DFT results

| Formula | Symmetry | System | Method | Remark | Result |
|---|---|---|---|---|---|
| initially adsorbate-free TiN(100) slab with Cl added at an areal density of 1.4 nm⁻² | - | recoil ejection of Cl from the surface, outermost Cl atom with 1 Cl-Ti bond to the surface, recoil along the outward surface normal, 0.71 nm² cell, 0 K | r²SCAN molecular dynamics | not checked against measurements; the fragment may still share charge with the slab where its flight was stopped; from the kinematics of one elastic head-on hit from behind, so not a sputtering threshold | minimum He ion energy to give the threshold recoil 11.9 eV; minimum Ne ion energy to give the threshold recoil 4.70 eV; minimum Ar ion energy to give the threshold recoil 4.36 eV; minimum Kr ion energy to give the threshold recoil 5.20 eV; minimum Xe ion energy to give the threshold recoil 6.49 eV; minimum electron energy to give the threshold recoil 65.9 keV |
| Mo (110), bare | - | reaction SiH2(NEt2)2 → SiH(NEt2)2* + H* (SiH2(NEt2)2 = bis(diethylamino)silane) at a full inhibitor layer of (dimethylamino)trimethylsilane (bound by SiMe3(NMe2) → SiC5H14N* + ½ H2; 2.0 per nm²), 1.54 nm² periodic slab model | r²SCAN+rVV10 | not checked against measurements; the inhibitors move aside, over an unknown barrier | reaction energy (from the separated reactants to the adsorbed products) -1.70 eV |
| amorphous InGaZnO4 | - | Zn atom (neighbours O at 1.89, 1.94, 1.95 and 1.99 Å; nearest metal Zn at 2.90 Å; 2.52 Å from the defect) at interstitial H (charge +1; as a hydroxyl; nearest metals In at 2.4 Å, Zn at 2.5 Å, Zn at 2.6 Å, In at 2.6 Å and Ga at 2.7 Å) | LAK ΔSCF on r²SCAN geometries | not checked against measurements; a learned potential made the glass; without the cell's charged background, about 0.2 eV higher per unit of positive charge | core-level Zn 2p binding-energy shift (relative to its element's mean in the defect-free film) 0.28 eV |
| a free-standing (110) film of 10 cation layers cut from zinc blende (F-43m) AlN | - | indexed on a 4.4 × 4.4 × 4.4 Å cell, 2×2 cell, with 5 H2O taken up on each face per 54 Å² cell | r²SCAN+rVV10 | not checked against measurements; sensitive to the arrangement of H; the k-mesh can miss a band edge | electron affinity (from the bulk band edge, mean of both faces) 2.74 eV |
| amorphous In-Zn-O with In:Zn = 2:1 | - | O atom (bonded to 3 In; 3.70 Å from the defect) at an O vacancy holding one H (charge +1; as H on metal; the missing O was bonded to 4 In; nearest metals In at 2.1 Å, In at 2.2 Å, In at 2.6 Å, In at 3.0 Å and In at 3.5 Å) | LAK on r²SCAN geometries | such values missed their lab check; a learned potential made the glass | quadrupole coupling C_Q of ¹⁷O 2.14 MHz |
| gaseous (ethyldimethylamine)trihydridoaluminium (AlH3(NEtMe2)) | - | C atom (bonded to 3 H and N; one of 2 alike), free gas-phase molecule | r²SCAN+rVV10 | - | bond length C-H 1.09 Å; bond length C-N 1.48 Å |
| MgAg2In | #225 | single-crystalline, specularity parameter p = 0, average over crystal orientations | r²SCAN + a Boltzmann size-effect model | not checked against measurements; its bulk resistivity comes from a calculation that missed its lab check; the lattice has imaginary phonons at 295 K in one or more functionals | square-wire resistivity at 295 K (5 nm wide) 29.8 μΩ cm; square-wire resistivity at 295 K (10 nm wide) 18.0 μΩ cm; square-wire resistivity at 295 K (20 nm wide) 12.0 μΩ cm; square-wire resistivity at 295 K (50 nm wide) 8.31 μΩ cm |
| the aqueous cleavage of the Si-O bond of SiH(SiH3)2-OH (a cluster model of silicon) by HF2⁻ | - | 3 further explicit waters, etchant at 1 mol/L, associative path | ωB97M-V/SMD//B3LYP-D4 | this method missed its lab check; the change with temperature is unreliable | Gibbs energy barrier at 80 °C (largest rise from the reactants or any minimum reached first) 62.1 kJ/mol; log10 of the Eyring rate per bond in s⁻¹ (80 °C, 1 mol/L of etchant) 3.7 |
| otherwise H-covered Si0.75Ge0.25(001)-2×1, strained to the lattice of Si (−1.0%) | - | reaction SiHCl3(g) → SiHCl2* + Cl* (dissociative adsorption; SiHCl2 goes to the Ge atom and Cl to the Si atom) at the two atoms of one dimer (bare Si and bare Ge), 2.36 nm² cell | transition-state theory on rev-vdW-DF2//r²SCAN+rVV10 | r2SCAN+rVV10 missed its lab check on barriers; one random arrangement of the alloy | log10 of the rate constant of crossing the barrier in s⁻¹ (from the adsorbed state, 800 °C) 10.3; log10 of the rate constant of crossing the barrier in s⁻¹ (from the adsorbed state, 1000 °C) 10.5 |
| OH-terminated amorphous HfO2 (6.7 OH nm⁻²) | - | S atom (bonded to H and C, and to Hf of the surface) of intact adsorbed EtSH, surface coverage 0.84 nm⁻² | PBEsol ΔSCF on r²SCAN+rVV10 geometries | not checked against measurements; one small patch, and a learned potential made the glass | core-level S 2p3/2 binding-energy shift (relative to S bonded to H and C in gaseous EtSH) -0.97 eV |
| amorphous indium gallium oxide (1:1 In:Ga) with one O replaced by N | - | O site, originally CN = 3 with r(O–Ga) = 1.90, 1.92 Å and r(O–In) = 2.24 Å | HSE | a learned potential made the glass; not checked against measurements, and a related check on crystals missed; the RPA puts such levels lower in energy; one site in one model; may include the glass's own relaxation; includes a lasting rearrangement of the glass | transition level below conduction band (+1/-1) 0.72 eV |
| Mo3Al | Pm-3n | randomly placed Al atoms on Mo sites, 3.1 per 100 lattice sites, or 4% of the Mo sites | GGA-PBEsol | - | density of states at the Fermi level 0.45 states/(eV atom) |
| gas-phase ion-pair formation e⁻ + Mo(NtBu)Br2 → MoBr2⁻ + NtBu⁺ (rearranged) + e⁻ | - | - | r²SCAN-D4//ωB97X-D3(BJ) | not checked against measurements | thermochemical threshold energy at 0 K 8.22 eV |
| amorphous In-Ga-Zn oxide (In:Ga:Zn = 10:1:1) | - | H atom (neighbours In at 1.87 Å (which has 5 O), In at 2.19 Å (5 O); nearest O at 2.41 and 2.63 Å) at interstitial H (charge -1; as H on metal; nearest metals In at 1.9 Å, In at 2.2 Å, In at 2.6 Å, In at 3.2 Å and In at 3.3 Å) | r²SCAN | such values missed their lab check, which had only other elements; a learned potential made the glass; usually not the lowest form at this charge | quadrupole coupling C_Q of ²H 0.033 MHz; field-gradient asymmetry η 0.31 |
| vapor-phase ligand metathesis of YCl3 with Al(CH3)3 giving Y(CH3)Cl2 and Al(CH3)2Cl | - | - | collision-limit rate theory on PW6B95-D3(BJ)//ωB97X-D3(BJ) | not checked against measurements; no saddle was found, and the real rate may be far lower; the pair may be trapped as a complex | log10 of an upper bound on the rate constant in cm³ molecule⁻¹ s⁻¹ (100 °C, high-pressure limit) -17.0; log10 of an upper bound on the rate constant in cm³ molecule⁻¹ s⁻¹ (200 °C, high-pressure limit) -15.0; log10 of an upper bound on the rate constant in cm³ molecule⁻¹ s⁻¹ (300 °C, high-pressure limit) -13.7; log10 of an upper bound on the rate constant in cm³ molecule⁻¹ s⁻¹ (400 °C, high-pressure limit) -12.8 |
| gas-phase dissociative electron attachment e⁻ + nPrCOOH → CH3CH2CH2CO⁻ + OH | - | parent molecule: butyric acid | ωB97M-V//ωB97X-D3(BJ) | not checked against measurements | thermochemical threshold energy at 0 K 4.24 eV |
| single Na impurity atom in a bond-switched amorphous SiO2 network at ordinary density | - | 0 charge state, average over supercells | r²SCAN | the glass is a bond-switching model; charge or spin leaves the guest in some cells | Bader charge of Na (at the transition state of migration) 0.79 e; net spin moment (at the transition state of migration) 1 μB; distance from Na to its nearest atom (at the transition state of migration) 2.37 Å; strain energy of the glass (at the transition state of migration) 0.20 eV |
| gaseous W(O)Me2 | - | name: dimethyloxotungsten | binary-encounter-Bethe (BEB) theory on Hartree-Fock orbitals with an ωB97M-V threshold | not checked against measurements; Hartree-Fock's electronic state may differ from DFT's; a ground state's spin is unsure | peak total electron-impact ionization cross section 12.2 Å²; electron energy at the peak of the ionization cross section 76 eV |
| (-111)-oriented monoclinic ZrO2 after surface hydroxylation (4.5 × 10¹⁴ OH/cm² in bridging sites) | - | O atom (bonded to Mo; accepting an H bond from O) of intact adsorbed MoO2Cl2, surface coverage 0.75 nm⁻² | r²SCAN ΔSCF on r²SCAN+rVV10 geometries | its lab check passed, but had no case like this; a bond of the surface opens | core-level O 1s binding energy (from the vacuum level of the adsorbate-free surface, calibrated to one measured line) 535.64 eV; core-level O 1s binding-energy shift (relative to the substrate's own line) 0.97 eV; initial-state part of the O 1s shift (relative to the substrate's own line) 1.35 eV; final-state (screening) part of the O 1s shift (relative to the substrate's own line) -0.38 eV |
| an isolated pair of neutral Al and Mn atoms | - | lowest electronic state found, spin-unrestricted | scalar-relativistic r²SCAN | - | net number of unpaired spins (0.15 Å apart) 0.00; net number of unpaired spins (0.2 Å apart) 0.00; net number of unpaired spins (0.25 Å apart) 0.00; net number of unpaired spins (0.3 Å apart) 0.00; net number of unpaired spins (0.35 Å apart) 0.00; net number of unpaired spins (0.4 Å apart) 0.00 |
| the reaction PhEt* + O* → cyclo[C(CHCH3)CHCHCHCHCH]* + OH* on Ru(10-11) | - | PhEt: ethylbenzene | optB88-vdW//rev-vdW-DF2 | the same calculation in rev-vdW-DF2 missed its lab check | activation barrier from the separately adsorbed reactants 1.32 eV |
| amorphous In-Ga-O with In:Ga = 1:2 | - | In atom (bonded to 6 O at 2.04 to 2.40 Å), quenched sample no. 2, free of defects | r²SCAN | such values missed their lab check, which had only other elements; a learned potential made the glass | quadrupole coupling C_Q of ¹¹⁵In -290 MHz; field-gradient asymmetry η 0.43 |
| amorphous In-Ga-Zn oxide (In:Ga:Zn = 2:3:1) | - | O atom (bonded to 1 In and 2 Ga at 1.84 to 2.41 Å), defect-free, quenched sample 2 | r²SCAN with semicore states | such values missed their lab check; a learned potential made the glass | quadrupole coupling C_Q of ¹⁷O 4.13 MHz |
| interstitial N in a TiN(001)/m-ZrO2(010)/TiN(001) stack | - | d = 2.0 Å from the electrode's outermost plane, interface 1, 9.2×10¹³ cm^-2 | LAK | one site in one model; the defect moves or rebonds away from this site; only its sign was checked against measurements | shift of the electron barrier (positive if the effective work function rises) 0.39 eV |